Calculations on the calcium cobalt copper phosphide Ca<sub>3</sub>Co<sub>2</sub>Cu<sub>2</sub>P<sub>4</sub> (P-3m1, no. 164) with r2SCAN meta-GGA yield a Ca 3d PDOS at E<sub>F</sub> (states/eV/Ca atom) of 0.29, a Co 3d PDOS at E<sub>F</sub> (states/eV/Co atom) of 1.21, a Cu 3d PDOS at E<sub>F</sub> (states/eV/Cu atom) of 0.094 and a P 3p PDOS at E<sub>F</sub> (states/eV/P atom) of 0.27.
With r2SCAN meta-GGA, we obtain for Pd<sub>3</sub>Au<sub>8</sub> intermetallic (C2/m, no. 12) a Pd 4d PDOS at E<sub>F</sub> (states/eV/Pd atom) of 0.29 and an Au 5d PDOS at E<sub>F</sub> (states/eV/Au atom) of 0.075.
Calculations on the nickel gallium arsenide Ni<sub>6</sub>GaAs (P4/mmm, no. 123) with r2SCAN meta-GGA yield a Ni 3d PDOS at E<sub>F</sub> (states/eV/Ni atom) of 0.70, a Ga 4s PDOS at E<sub>F</sub> (states/eV/Ga atom) of 0.020, a Ga 4p PDOS at E<sub>F</sub> (states/eV/Ga atom) of 0.046, an As 4s PDOS at E<sub>F</sub> (states/eV/As atom) of 0.003 and an As 4p PDOS at E<sub>F</sub> (states/eV/As atom) of 0.13.
Calculations on the titanium vanadium gallium carbide Ti<sub>4</sub>V<sub>2</sub>Ga<sub>3</sub>C<sub>3</sub> (C2/c, no. 15) with r2SCAN meta-GGA yield a Ti 3d PDOS at E<sub>F</sub> (states/eV/Ti atom) of 0.66, a V 3d PDOS at E<sub>F</sub> (states/eV/V atom) of 1.02, a Ga 4s PDOS at E<sub>F</sub> (states/eV/Ga atom) of 0.013, a Ga 4p PDOS at E<sub>F</sub> (states/eV/Ga atom) of 0.11 and a C 2p PDOS at E<sub>F</sub> (states/eV/C atom) of 0.027.
Calculations on the palladium selenide PdSe<sub>2</sub> (Pa-3, no. 205) with r2SCAN meta-GGA yield a Pd 4d PDOS at E<sub>F</sub> (states/eV/Pd atom) of 0.67 and a Se 4p PDOS at E<sub>F</sub> (states/eV/Se atom) of 0.50.
Calculations on VRuRhIr (Pmmm) with r2SCAN meta-GGA yield a V 3d PDOS at E<sub>F</sub> (states/eV/V atom) of 0.53, a Ru 4d PDOS at E<sub>F</sub> (states/eV/Ru atom) of 1.04, a Rh 4d PDOS at E<sub>F</sub> (states/eV/Rh atom) of 0.56 and an Ir 5d PDOS at E<sub>F</sub> (states/eV/Ir atom) of 0.55.
With r2SCAN meta-GGA, we obtain for the manganese iron boride MnFe<sub>2</sub>B<sub>4</sub> (Immm, no. 71) a Mn 3d PDOS at E<sub>F</sub> (states/eV/Mn atom) of 0.40, a Fe 3d PDOS at E<sub>F</sub> (states/eV/Fe atom) of 0.53 and a B 2p PDOS at E<sub>F</sub> (states/eV/B atom) of 0.067.
Calculations on Sc11Ag4Al9 (Cmmm) with r2SCAN meta-GGA yield a Sc 3d PDOS at E<sub>F</sub> (states/eV/Sc atom) of 0.81, an Ag 4d PDOS at E<sub>F</sub> (states/eV/Ag atom) of 0.072 and an Al 3p PDOS at E<sub>F</sub> (states/eV/Al atom) of 0.23.
With r2SCAN+rVV10, we obtain for Ba<sub>2</sub>HgBi<sub>2</sub> intermetallic (Cmc2<sub>1</sub>, no. 36) a Ba 5d PDOS at E<sub>F</sub> (states/eV/Ba atom) of 0.002, a Hg 5d PDOS at E<sub>F</sub> (states/eV/Hg atom) of 0.00, a Bi 6s PDOS at E<sub>F</sub> (states/eV/Bi atom) of 0.00 and a Bi 6p PDOS at E<sub>F</sub> (states/eV/Bi atom) of 0.010.
With r2SCAN meta-GGA, we obtain for SmNi2Sb2 (P4/nmm) a Sm 5d PDOS at E<sub>F</sub> (states/eV/Sm atom) of 0.43, a Ni 3d PDOS at E<sub>F</sub> (states/eV/Ni atom) of 0.44, a Sb 5s PDOS at E<sub>F</sub> (states/eV/Sb atom) of 0.031 and a Sb 5p PDOS at E<sub>F</sub> (states/eV/Sb atom) of 0.24.
Calculations on YNi3Ga2 (P6/mmm) with r2SCAN meta-GGA yield an Y 4d PDOS at E<sub>F</sub> (states/eV/Y atom) of 0.58, a Ni 3d PDOS at E<sub>F</sub> (states/eV/Ni atom) of 0.44, a Ga 4s PDOS at E<sub>F</sub> (states/eV/Ga atom) of 0.026 and a Ga 4p PDOS at E<sub>F</sub> (states/eV/Ga atom) of 0.30.
Calculations on ordered Mg<sub>0.2</sub>Hg<sub>0.8</sub>Se (P3m1, no. 156) with r2SCAN+rVV10 yield a Hg 5d PDOS at E<sub>F</sub> (states/eV/Hg atom) of 0.002 and a Se 4p PDOS at E<sub>F</sub> (states/eV/Se atom) of 0.009.
With r2SCAN meta-GGA, we obtain for Ni<sub>2</sub>Rh<sub>2</sub>Ir intermetallic (R-3m, no. 166) a Ni 3d PDOS at E<sub>F</sub> (states/eV/Ni atom) of 1.30, a Rh 4d PDOS at E<sub>F</sub> (states/eV/Rh atom) of 1.04 and an Ir 5d PDOS at E<sub>F</sub> (states/eV/Ir atom) of 1.01.
With r2SCAN+U, we obtain for Ba3Fe2TiO9 (P-3m1) a Ba 5d PDOS at E<sub>F</sub> (states/eV/Ba atom) of 0.009, a Fe 3d PDOS at E<sub>F</sub> (states/eV/Fe atom) of 0.061, a Ti 3d PDOS at E<sub>F</sub> (states/eV/Ti atom) of 0.018 and an O 2p PDOS at E<sub>F</sub> (states/eV/O atom) of 0.26.
Calculations on the barium magnesium gallium germanide BaMg<sub>2</sub>GaGe (I4mm, no. 107) with r2SCAN meta-GGA yield a Ba 5d PDOS at E<sub>F</sub> (states/eV/Ba atom) of 0.34, a Ga 4s PDOS at E<sub>F</sub> (states/eV/Ga atom) of 0.018, a Ga 4p PDOS at E<sub>F</sub> (states/eV/Ga atom) of 0.69, a Ge 4s PDOS at E<sub>F</sub> (states/eV/Ge atom) of 0.018 and a Ge 4p PDOS at E<sub>F</sub> (states/eV/Ge atom) of 0.25.
With r2SCAN meta-GGA, we obtain for Ti<sub>3</sub>Ga<sub>2</sub>Al<sub>3</sub> intermetallic (Pmmm, no. 47) a Ti 3d PDOS at E<sub>F</sub> (states/eV/Ti atom) of 0.90, a Ga 4s PDOS at E<sub>F</sub> (states/eV/Ga atom) of 0.009, a Ga 4p PDOS at E<sub>F</sub> (states/eV/Ga atom) of 0.11 and an Al 3p PDOS at E<sub>F</sub> (states/eV/Al atom) of 0.13.